Calculated properties

| Formula | Symmetry | Case | Functional | Longest Zn bond length in the first coordination shell [Å] | Lattice strain perpendicular to the (010) planes [%] |
|---|---|---|---|---|---|
| Cd2 Mg1 O6 Zn3 | C222, orthorhombic | (010) in-plane biaxial strain of -0.5% | PBE | 2.028 | 0.770 |